According to r²SCAN, monoclinic CuAgGe2N2O2 (Pm) has a volume per atom of 14.0 Å³ per atom.

According to r2SCAN+rVV10, tetragonal WCuNi2 (I-4m2) has a volume per atom of 11.8 Å³ per atom.